Simulation summary

compound	space group	case	functional	formation enthalpy [eV]
NiSc3O6	P-1	neutral O vacancy, O-rich	r2SCAN	2.62
Ca$_{7}$Cd$_{4}$Sb$_{4}$Te$_{5}$	R$\bar{3}$m	point defect V$_{\mathrm{Te}}^{0}$, Te-rich	r2SCAN+rVV10	4.62
BaSc2Se4	Pnma	neutral Se vacancy, Se-rich	r2SCAN	3.96
Ac4Ti3O12	R-3	neutral O vacancy, O-rich	r2SCAN	6.23
O$_{6}$RuSi$_{2}$	P4$_{2}$/mnm	point defect V$_{\mathrm{O}}^{0}$, O-rich	r2SCAN	4.58
Zn3Al2S6	C2	neutral Zn vacancy, Zn-rich	r2SCAN	4.24
Pt2Ga3	P-3m1	neutral Pt vacancy, Pt-rich	r2SCAN	0.36
ZnWO4	P2/c	neutral O vacancy, O-rich	r2SCAN	5.24
Li$_{12}$Mg$_{3}$N$_{14}$Zr$_{6}$	P$\bar{3}$	point defect V$_{\mathrm{N}}^{0}$, N-rich	r2SCAN	4.33
BiScO3	C2/c	neutral Bi vacancy, Bi-rich	r2SCAN	5.99
PtRe	R$\bar{3}$m	point defect V$_{\mathrm{Re}}^{0}$, Re-rich	r2SCAN	1.79
MgN$_{5}$Sc$_{3}$Zr	Cm	point defect V$_{\mathrm{N}}^{0}$, N-rich	r2SCAN	3.39
Mn15FeV4N20	P4/m	neutral N vacancy, N-rich	r2SCAN	0.40
Ag$_{2}$Ca$_{6}$SnTe$_{3}$	C2/m	point defect V$_{\mathrm{Ag}}^{0}$, Ag-rich	r2SCAN+rVV10	0.06
Lu3Ag2Zn2	I4/mmm	neutral Zn vacancy, Zn-rich	r2SCAN	1.78
Sm$_5$Ag$_2$Sb	I4/mcm, tetragonal	neutral vacant Sb site, μ_Sb at the Sb-rich limit	r2SCAN+rVV10	4.48
BeLi$_{2}$O$_{2}$	P2$_{1}$/c	point defect V$_{\mathrm{O}}^{0}$, O-rich	r2SCAN	7.38
NbO$_{5}$Sb	Cc	point defect V$_{\mathrm{O}}^{0}$, O-rich	PBEsol	2.45
Al$_{4}$Ga$_{2}$O$_{9}$	P$\bar{3}$c1	point defect V$_{\mathrm{O}}^{0}$, O-rich	HSE06	5.89
CdO$_{6}$PbTe	P321	point defect V$_{\mathrm{O}}^{0}$, O-rich	r2SCAN	1.48
As$_{14}$Ba$_{14}$Hg$_{7}$KNa$_{13}$Ra$_{7}$S$_{14}$	P3	point defect V$_{\mathrm{S}}^{0}$, S-rich	r2SCAN	4.73
N$_{14}$O$_{8}$Si$_{15}$	Cmc2$_{1}$	point defect V$_{\mathrm{N}}^{0}$, N-rich	r2SCAN	5.84
CuInSnS4	Imma	neutral In vacancy, In-rich	r2SCAN	4.48
AlCu$_{2}$O$_{4}$	Fd$\bar{3}$m	point defect V$_{\mathrm{O}}^{0}$, O-rich	r2SCAN	1.52
β1-trinickel silicide	-	point defect V$_{\mathrm{Ni}}^{0}$, Ni-rich	r2SCAN	1.55
Er$_{2}$RhSi$_{3}$	P6$_{3}$/mmc	point defect V$_{\mathrm{Er}}^{0}$, Er-rich	r2SCAN+rVV10	4.75
Cl$_{2}$F$_{18}$Nb$_{6}$Sr$_{3}$	P$\bar{3}$m1	point defect V$_{\mathrm{Nb}}^{0}$, Nb-rich	r2SCAN	2.44
HfN$_{2}$Ti$_{2}$	Immm	point defect V$_{\mathrm{N}}^{0}$, N-rich	r2SCAN	4.44
Li2Al2VO5	P-1	neutral V vacancy, V-rich	r2SCAN	-0.30
W4SiTe8	F-43m	neutral Te vacancy, Te-rich	r2SCAN+rVV10	2.78
silver niobate (AgNbO$_{3}$)	R3c	point defect V$_{\mathrm{O}}^{0}$, O-rich	PBEsol	3.70
ZnSnP2	Pmc21	neutral Zn vacancy, Zn-rich	r2SCAN	3.20